Within DFT-r2SCAN, the oxygen-vacancy–sulfur complex near the interface of Al₂O₃-capped GaN(0001) (Ga-face (0001) GaN/a-Al₂O₃ interface 1, 0.8 Å into the Al₂O₃) (remark: one site in one model; a lower structure may be missing; not checked against measurements) is found to have a passivation reaction energy (negative if exothermic) exchanging atoms with orthorhombic S8 (Fermi level at mid-gap of GaN) of -1.20 eV and a passivation reaction energy (negative if exothermic) from H2S, releasing H2 (Fermi level at mid-gap of GaN) of -0.92 eV.
V_O–S complex near the a-SiO₂/a-InGaZnO₄ interface (at a depth of 0.8 Å in amorphous InGaZnO₄ from interface 1) was studied in DFT-HSE06 (remark: one site in one model; a lower structure may be missing; the passivant doesn't stay bonded at the defect; includes a wider rearrangement of the stack; an unsure charge correction; its depth differs with its charge; not checked against measurements), where its reaction energy for defect passivation referenced to orthorhombic S₈ (negative for exothermic), Fermi level at gap centre of amorphous InGaZnO₄ equals -3.66 eV and its ΔE for passivation by H₂S with H₂ released, negative if exothermic, EF at mid-gap of a-InGaZnO₄ equals -3.23 eV.